DFT results

Mn2PtO6 (space group P42/mnm), (210) surface by r²SCAN (remark: may be polar) → E_surf 1.64 J/m^2
neodymium zirconium vanadium oxide (Nd2ZrVO6) (space group P2_1/c, No. 14), (1 1 -1) face by r²SCAN (remark: may be polar) → E_surf 1.47 J/m^2
strontium peroxide (space group C2/c, No. 15), (1 0 -1) face by r²SCAN → E_surf 0.48 J/m^2
Al2SiO5 (space group C2/c, No. 15), (1 1 -2) face by r²SCAN → E_surf 1.64 J/m^2
NaBi2InSe4 (space group R-3m), (0001) surface by r2SCAN+rVV10 (remark: may be polar) → E_surf 0.70 J/m^2
ZrFe3Co8Al4 (space group Pm-3m), (100) surface by r²SCAN → E_surf 2.60 J/m^2
vanadium tungsten carbide (V3W2C3) (space group I4/mmm, No. 139), (0 0 1) face by GGA-PBEsol → E_surf 2.14 J/m^2
bismuth indate (space group Pbam, No. 55), (1 2 1) face by r²SCAN → E_surf 0.88 J/m^2
CsRb2AuPb3Sn (space group Pmn2_1, No. 31), (1 0 0) face, alternative slab cut by r2SCAN+rVV10 → E_surf 0.34 J/m^2
PbHf2O2 (space group I4/mmm), (103) surface by r²SCAN → E_surf 0.96 J/m^2
Cs4Sb2I3Cl9 (space group P4mm, No. 99), (1 0 0) face by r²SCAN (remark: may be polar) → E_surf 0.11 J/m^2
orthorhombic bismuth tantalate, (1 1 1) face by r²SCAN → E_surf 0.93 J/m^2